r²SCAN predicts that a neutral vacant silicon site (Va_Si) in V₅Si [No. 65] (Si-rich) has an energy of formation of 3.92 eV.
r²SCAN gives ScTi₃N₄ [No. 65] a formation enthalpy of -1.99 eV per atom.
r2SCAN with HSE06 band edges predicts that interstitial manganese (Mnᵢ) in 3C-SiC [No. 216] (remark: further charges may be stable) has a charge-state transition level (2+/+) referenced to the VBM of 1.35 eV, a charge-state transition level (2+/+) under the CBM of 0.88 eV and a charge-state transition level (+/0) under the CBM of 0.04 eV.
r²SCAN predicts that ZnMn₄O₈ [No. 166] has a calculated band gap E_g of 0.00 eV.